DFT results

| Formula | Symmetry | Case | Theory | Remark | Result |
|---|---|---|---|---|---|
| monoclinic hafnium oxide | P2_1/c | F interstitial next to a Nb-on-Hf substitution (F(i)–Nb(Hf)), charge -1, spin 1/2, about C1 symmetry, nucleus: F with 2 Hf at 2.14 to 2.25 Å, 4 O at 2.26 to 2.46 Å and 1 Nb at 2.50 Å, part of the defect, 2.5 Å from the atom with the most spin | PBEsol on HSE06 geometries | - | net spin within the atom's Voronoi cell 0.013 electrons |
| 3C-silicon carbide | F-43m | Ag-on-Si substitution (Ag(Si)), 3C polytype, charge +1, spin 1, about C3v symmetry, nucleus: Si with 4 C at 1.88 to 1.89 Å, 1.88 Å from the atom with the most spin, mean of 3 alike | DD-PBE0 on HSE06 geometries | - | net spin within the atom's Voronoi cell 0.003 electrons |
| c-silicon | - | Sb substitutional next to an Au substitutional (Sb(Si)–Au(Si)), charge 0, spin 1, about C3v symmetry, nucleus: Si with 4 Si at 2.36 Å, 5.9 Å from the atom with the most spin, mean of 6 alike | DD-PBE0 on HSE06 geometries | the ground state is unsure | net spin within the atom's Voronoi cell 0.034 electrons |
| ordered Hf0.5Zr0.5O2 | Pc | Ti-on-Hf substitution next to a Sr-on-Hf substitution (Ti(Hf)–Sr(Hf)), polar orthorhombic phase, Hf and Zr in alternate (001) planes, charge -1, spin 1/2, about C1 symmetry, nucleus: Hf with 7 O at 2.03 to 2.27 Å, 2.08 Å from the atom with the most spin | PBEsol on HSE06 geometries | this charge is never the stable one | net spin within the atom's Voronoi cell -0.010 electrons |
| magnesium oxide | Fm-3m | Au-on-Mg substitution (Au(Mg)), charge +1, spin 1, about Oh symmetry, nucleus: Au with 6 O at 2.17 Å, part of the defect and with the most spin | DFT-HSE06 | - | net spin within the atom's Voronoi cell 0.915 electrons; net s-electron spin within the atom's projector augmented-wave sphere -0.026 electrons; PAW-sphere p spin population of the atom -0.027 electrons; d-orbital spin population in the atom's PAW sphere 0.948 electrons |